Simulation summary

## Cr3Si-type Mo$_3$Pt, nickel substituting for molybdenum, site fraction 1/24
PET-OMat-S (machine-learned potential) results
substitutional energy: 0.52 eV

## GeSi4 (I41/amd), P substituting for Ge, 1 in 10
r2SCAN results
substitutional energy: 0.29 eV

## orthorhombic MnV$_2$WO$_8$ (Cmmm)
PBEsol results
net magnetic moment μ: 0.49 μB per atom

## tetragonal Ag$_5$Cu$_3$ (I4mm)
MACE-MPA-0 (machine-learned potential) results
min. optical phonon freq. at Γ (imag. as negative): 76.38 cm-1

## rutile GeO2 (P42/mnm), Mg substituting for Ge, 1 in 8
mBEEF results
remark: doubtful: it includes the strain energy of another functional's geometry
substitutional energy: 1.71 eV

## hexagonal Ta$_2$Mn$_3$Si (P6$_3$/mmc), (10$\bar{1}$0) surface plane, slab thickness = 12.5 Å
PBEsol results
net magnetic moment μ: 0.58 μB per atom

## tetragonal MgZn$_2$Se$_3$ (I$\bar{4}$m2), (100) surface plane, slab thickness = 10.1 Å
HSE06 results
conduction band minimum below the vacuum level: 3.45 eV

## monoclinic Zr$_2$IrZn (P2$_1$/m)
SG4 results
theoretical band gap E$_g$: 0.00 eV

## Cd2HgS2Se (Cmc21), (100) surface, 6.3 Å film
HSE06 results
theoretical band gap E$_g$: 2.35 eV

## hexagonal Hf$_4$CrN$_3$ (P6$_3$/mmc)
MACE-MPA-0 (machine-learned potential) results
bulk modulus B$_0$: 196 GPa

## tetragonal Rh$_3$Ni$_4$ (I4/mmm)
r2SCAN results
E$_{form}$: 0.04 eV atom⁻¹

## cubic PdCu$_4$Sb (F$\bar{4}$3m), neutral palladium-on-antimony antisite defect, supercell size: 24 atoms, reference: pure elements
HSE06 results
remark: doubtful: it includes the strain energy of another functional's geometry
defect formation enthalpy ΔH$_f$: 0.08 eV